Computed values

strontium copper antimonide (SrCuSb) (space group P63/mmc, no. 194), Sn_Sb defect, substitution level 1/8; DFT-PBEsol (remark: doubtful); substitutional energy 0.8 eV
Al2PAs (space group R3m, no. 160), (11-20) surface, 7.9-Å-thick slab; LAK; VBM depth below vacuum 5.9 eV
gallium aluminum phosphide (GaAl4P5) (space group Cm, no. 8), neutral Ga_Al defect (site 3 of 4), 30-atom supercell, referenced to the pure elements; r2SCAN+D3(BJ) (remark: doubtful: it includes the strain energy of another functional's geometry); formation energy 0.5 eV
Si5CGe4 (space group R3m, no. 160); DFT-PBEsol; minimum optical phonon frequency ω_min at the Γ point (imaginary modes negative) 60.40 1/cm